{"compound": "La2Ni2O5", "space_group": "C2/c", "method": "r²SCAN+U", "volumetric mass density [g cm⁻³]": 6.89, "energy above the lowest-energy combination of other phases [meV atom⁻¹]": 92}
{"compound": "La2IrO6", "space_group": "P42/mnm, tetragonal", "method": "r²SCAN", "volumetric mass density [g cm⁻³]": 6.79, "energy above the lowest-energy combination of other phases [meV atom⁻¹]": 130, "E_coh [eV atom⁻¹]": 5.89}
{"compound": "Sn3Te4", "space_group": "Pm-3m, cubic", "method": "r²SCAN+rVV10", "volumetric mass density [g cm⁻³]": 6.31, "energy above the lowest-energy combination of other phases [meV atom⁻¹]": 154, "E_coh [eV atom⁻¹]": 3.01, "DOS at EF [per eV per atom]": 0.97}
{"compound": "Zr3In2Al", "space_group": "P4/mmm, tetragonal", "method": "r²SCAN", "volumetric mass density [g cm⁻³]": 6.98, "energy above the lowest-energy combination of other phases [meV atom⁻¹]": 18, "E_coh [eV atom⁻¹]": 4.70, "DOS at EF [per eV per atom]": 0.61}
{"compound": "W2Fe21C6", "space_group": "Fm-3m, cubic", "method": "r²SCAN", "volumetric mass density [g cm⁻³]": 9.24, "energy above the lowest-energy combination of other phases [meV atom⁻¹]": 162, "E_coh [eV atom⁻¹]": 5.37, "DOS at EF [per eV per atom]": 0.58}
{"compound": "YTiPd", "space_group": "P4/nmm", "method": "r²SCAN", "volumetric mass density [g cm⁻³]": 6.18, "energy above the lowest-energy combination of other phases [meV atom⁻¹]": 140, "DOS at EF [per eV per atom]": 1.06}
{"compound": "CdAl4As4Se", "space_group": "Imm2, orthorhombic", "method": "r²SCAN", "volumetric mass density [g cm⁻³]": 4.18, "energy above the lowest-energy combination of other phases [meV atom⁻¹]": 13, "E_coh [eV atom⁻¹]": 3.59}
{"compound": "Ag2MgGeS4", "space_group": "I-4, tetragonal", "method": "r²SCAN", "volumetric mass density [g cm⁻³]": 4.09, "energy above the lowest-energy combination of other phases [meV atom⁻¹]": 3, "E_coh [eV atom⁻¹]": 3.55}
{"compound": "LaGaTe2", "space_group": "P21/m", "method": "r²SCAN+rVV10", "volumetric mass density [g cm⁻³]": 6.56, "energy above the lowest-energy combination of other phases [meV atom⁻¹]": 23, "E_coh [eV atom⁻¹]": 4.33}
{"compound": "Y4Zn3In", "space_group": "R-3m, rhombohedral", "method": "r²SCAN", "volumetric mass density [g cm⁻³]": 5.84, "energy above the lowest-energy combination of other phases [meV atom⁻¹]": 17, "E_coh [eV atom⁻¹]": 3.36, "DOS at EF [per eV per atom]": 0.87}
{"compound": "Sc2CuSi3", "space_group": "Fmmm", "method": "r²SCAN", "volumetric mass density [g cm⁻³]": 4.00, "energy above the lowest-energy combination of other phases [meV atom⁻¹]": 17, "E_coh [eV atom⁻¹]": 4.97, "DOS at EF [per eV per atom]": 0.29}
{"compound": "Ag2MgSiSe4", "space_group": "Pc, monoclinic", "method": "r²SCAN", "volumetric mass density [g cm⁻³]": 4.82, "energy above the lowest-energy combination of other phases [meV atom⁻¹]": 14, "E_coh [eV atom⁻¹]": 3.41}
{"compound": "SrZn2Sb2", "space_group": "I4/mmm, tetragonal", "method": "r²SCAN", "volumetric mass density [g cm⁻³]": 5.83, "energy above the lowest-energy combination of other phases [meV atom⁻¹]": 86, "E_coh [eV atom⁻¹]": 2.49, "DOS at EF [per eV per atom]": 0.03}
{"compound": "Zr3S4", "space_group": "Cmmm, orthorhombic", "method": "r²SCAN", "volumetric mass density [g cm⁻³]": 4.83, "energy above the lowest-energy combination of other phases [meV atom⁻¹]": 54, "E_coh [eV atom⁻¹]": 5.92, "DOS at EF [per eV per atom]": 0.48}
{"compound": "CaMn2Bi2", "space_group": "P-3m1, trigonal", "method": "r²SCAN", "volumetric mass density [g cm⁻³]": 6.69, "energy above the lowest-energy combination of other phases [meV atom⁻¹]": -12, "E_coh [eV atom⁻¹]": 3.04}
{"compound": "Ca3IrO6", "space_group": "P21/c", "method": "r²SCAN", "volumetric mass density [g cm⁻³]": 5.31, "energy above the lowest-energy combination of other phases [meV atom⁻¹]": -46, "E_coh [eV atom⁻¹]": 5.39}